DFT results

Task: estimate the PBE result for GeCO4 (C2).
Answer: conduction-band effective mass 0.63 mₑ

Task: estimate the PBE result for ZrO2 (Pbcn) (at the lattice parameters of TiO2).
Answer: conduction-band effective mass 1.57 mₑ

Task: estimate the PBE result for Mg2Hg3SeTe4 (Imm2).
Answer: conduction-band effective mass 0.06 mₑ

Task: estimate the PBE result for Li2ZrWO6 (R3) (remark: doubtful).
Answer: conduction-band effective mass 1.34 mₑ

Q: What does r²SCAN give for Mg2Zn2SeTe3 (Fmm2)?
A: The conduction-band effective mass is 0.16 mₑ.

Task: estimate the r2SCAN+rVV10 result for Ga4Se3S (Cm) (remark: doubtful).
Answer: conduction-band effective mass 0.38 mₑ

Task: estimate the PBE result for cubic perovskite CsSnCl3.
Answer: conduction-band effective mass 0.14 mₑ

Task: estimate the GFN1-xTB (tight binding) result for SiGe (Cm) (+2% biaxial strain in the (001) plane) (remark: doubtful: the gap is so narrow that the bands may be inverted).
Answer: conduction-band effective mass 0.27 mₑ